* Al1 La2 Ru1 [Fm-3m]: DFT-PBEsol calculated band gap 0.00 eV
* CsKAg [Cmcm]: DFT-r2SCAN formation energy per atom 0.13 eV per atom
* antifluorite K2PtCl6 [Fm-3m]: r2SCAN+rVV10 total magnetic moment per atom 0.00 μB per atom
* pyrochlore Sn2Nb2O7: r2SCAN, averaged at 300 K average hole effective mass 4.59 m₀